Computed values

crystal; symmetry; case; functional; remark; result
zircon-type ZrSiO4; -; Ti interstitial (Ti_i); r2SCAN with HSE06 band edges; "a lower state may be missing; an unsure finite-size correction; such peaks were too low in GaN"; emission peak if radiative (hole capture at charge +2) 2.37 eV
cubic SrTiO3; Pm-3m; vanadium substitutional on Ti; r2SCAN with HSE06 band edges; "such peaks were too low in GaN; this method missed its lab check on levels"; emission peak if radiative (hole capture at charge 0) 1.43 eV
ZnSe; -; Re substitutional on Zn (Re_Zn); r2SCAN with HSE06 band edges; such peaks were too low in GaN; emission peak if radiative (electron capture at charge +2) 1.67 eV
wurtzite BeO; -; Sr substitutional on Be (Sr_Be); r2SCAN with HSE06 band edges + a polaron self-interaction correction; "the carriers may be the host's own; such peaks were too low in GaN"; emission peak if radiative (electron capture at charge +1) 6.88 eV
LiNbO3-type LiTaO3; -; Fe interstitial (Fe_i); r2SCAN with HSE06 band edges; "a lower state may be missing; the guest may have taken a host atom's site; such peaks were too low in GaN"; emission peak if radiative (hole capture at charge +2) 2.36 eV
cubic BP; -; Pt substitutional on B (Pt_B); r2SCAN with HSE06 band edges; such peaks were too low in GaN; emission peak if radiative (electron capture at charge +1) 0.96 eV
ordered Mg0.25Zn0.75Se; P-43m; Bi substitutional on Zn (Bi_Zn), an ordered alloy; r2SCAN with HSE06 band edges + a polaron self-interaction correction; such peaks were too low in GaN; emission peak if radiative (hole capture at charge 0) 1.17 eV
α-AlF3; -; vanadium substitutional on Al; r2SCAN with HSE06 band edges; "such peaks were too low in GaN; this method missed its lab check on levels"; emission peak if radiative (electron capture at charge +1) 5.21 eV
PbZrO3; Pbam; Pt interstitial (Pt_i); r2SCAN with HSE06 band edges; "a lower state may be missing; such peaks were too low in GaN"; emission peak if radiative (hole capture at charge +1) 0.95 eV
ordered Sc0.125Al0.875N; Cm; Ir substitutional on Sc (Ir_Sc), an ordered alloy; r2SCAN with HSE06 band edges; such peaks were too low in GaN; emission peak if radiative (hole capture at charge 0) 2.17 eV